Computed values

## Sc12Co6In [Im-3], (110)-oriented surface
r2SCAN meta-GGA results
work function: 3.62 eV

## HfZrCuSi4 [Cmcm], (150)-oriented surface
r2SCAN meta-GGA results
work function: 4.59 eV

## Ti6Ge5 [Ibam], (010)-oriented surface
DFT-LDA results
work function: 4.64 eV

## Mg2IrSi [P6_3/mmc], (0001)-oriented surface
DFT-LDA results
work function: 2.80 eV

## ZnGa [Cmcm], (001) surface
r2SCAN meta-GGA results
work function: 4.20 eV

## V2Ru3Be [P-3m1], (21-32)-oriented surface
r2SCAN meta-GGA results
work function: 4.20 eV

## Zr4Zn2S [C2/m], (20-3)-oriented surface
r2SCAN meta-GGA results
work function: 3.77 eV

## Au3Pb2 [P-3m1], (0001)-oriented surface
r2SCAN+rVV10 results
work function: 3.76 eV